Computed values

monoclinic HfO2 [P21/c], La on Hf's site next to interstitial Cu, charge +1, spin 1/2, about C1 symmetry, nucleus: Cu with 4 O at 1.91 to 1.92 Å and 2 Hf at 2.56 Å, part of the defect and with the most spin by DD-PBE0 on HSE06 geometries (remark: transition-metal guests' couplings missed their lab check; much of the isotropic part may be the PAW potential's error; the orbital term is left out, and may be large) → isotropic ⁶³Cu hyperfine coupling a -365 MHz
cubic Y₂O₃, Cu_Y, charge +1, spin 1/2, on the Y site with 6 O at a mean 2.28 Å, about C1 symmetry, nucleus: Cu with 4 O at 1.86 to 1.91 Å, part of the defect, 3.23 Å from the atom with the most spin by DD-PBE0 on HSE06 geometries (remark: transition-metal guests' couplings missed their lab check) → isotropic ⁶³Cu hyperfine coupling a -4.31 MHz, axial ⁶³Cu hyperfine coupling b (A∥ = a + 2b) 3.34 MHz
alpha-Al₂O₃ [#167], (C_O–Cuᵢ) defect complex, charge 0, spin 1/2, about C1 symmetry, nucleus: Cu with 1 C at 1.91 Å, 5 O at 2.04 to 2.10 Å and 2 Al at 2.21 to 2.23 Å, part of the defect and with the most spin by r2SCAN on HSE06 geometries (remark: transition-metal guests' couplings missed their lab check; much of the isotropic part may be the PAW potential's error; the orbital term is left out, and may be large) → isotropic ⁶³Cu hyperfine coupling a 522 MHz
wurtzite ZnO [#186], (Cu_Zn–Li_Zn) defect complex, charge -1, spin 1/2, about Cs symmetry, nucleus: Cu with 4 O at 1.86 to 2.02 Å, part of the defect and with the most spin by r2SCAN on HSE06 geometries (remark: transition-metal guests' couplings missed their lab check; much of the isotropic part may be the PAW potential's error; the orbital term is left out, and may be large) → isotropic ⁶³Cu hyperfine coupling a -161 MHz